DFT results

formula & method & remark & chemisorption or physisorption energy (negative if bound) [eV] & formation energy E_f with respect to solid aluminum and gaseous CH4 and H2 [eV] \\
\hline
AlH(CH3)2* on Al-terminated Al3Ta(110) & RPBE//rev-vdW-DF2 & the same calculation in rev-vdW-DF2 missed its lab check & -1.01 & 0.80 \\